Calculated properties

With PBEsol, we obtain for trigonal TiTaNbN3 in P3m1, trigonal (5 GPa) a dilatation ΔV/V of -1.478 %.
With r²SCAN, we obtain for hexagonal Fe7Ru in P-6m2, hexagonal (4 GPa) (remark: doubtful) a dilatation ΔV/V of -1.206 %.
With PBE, we obtain for CaGa2P2 in P63/mmc (at 3 GPa) a dilatation ΔV/V of -4.226 %.
With PBE, we obtain for Ga5PAs2Sb2 in R3m (at 4.5 GPa) a dilatation ΔV/V of -6.702 %.